formula, case, functional, remark, "defect formation energy, q = 0 [eV]", "defect formation energy, q = -2 [eV]"
O interstitial in amorphous InGaZnO4 (cooling rate 270 K/ps), "peroxide site, bond lengths at q = 0: O–Zn 1.91 and 1.98 Å on one end, O–Ga 1.91 Å and O–Zn 2.16 Å on the other, EF = EC, μ_O = ½E(O2)", DFT-HSE06, "a learned potential made the glass; not checked against measurements, and a related check on crystals missed; one site in one model", 0.60, -1.49